Sc4RhAu2Ag (R-3m), (10-10) face, 5.4 Å film | r2SCAN+SOC | density of states within about 0.2 eV of the Fermi energy 0.798 states/eV per atom
Ca2C2At (C2/c) | DFT (PBEsol) | density of states within about 0.2 eV of the Fermi energy 0.483 states/eV per atom
WHg2TlF6 (Immm), (010) face, 7.8 Å film | rev-vdW-DF2 | density of states within about 0.2 eV of the Fermi energy 1.525 states/eV per atom
W2Si (Fddd), (010) face, 8.4 Å film | HISS | density of states within about 0.2 eV of the Fermi energy 0.509 states/eV per atom
Ti3PdNi2 (P4/mmm), (110) face, 7.9 Å film | r2SCAN+rVV10 | density of states within about 0.2 eV of the Fermi energy 1.107 states/eV per atom
Mg8Bi (I4/mmm), (100) face, 9.7 Å film | r2SCAN+D3(BJ) | density of states within about 0.2 eV of the Fermi energy 0.418 states/eV per atom
Zr3Ti2Ag (P4/mmm) | DFT-LDA | density of states within about 0.2 eV of the Fermi energy 1.235 states/eV per atom
Nb2O2F3 (C2/c), (001) face, 5.4 Å film | SOGGA | density of states within about 0.2 eV of the Fermi energy 0.375 states/eV per atom